First-principles data

## MoWS₆ in P4cc
r²SCAN+D3(BJ) results
remark: doubtful: the cell and its end members may not have kept one structure
mixing energy relative to WS₃ and MoS₃ in the P4/ncc structure: -0.360 meV per atom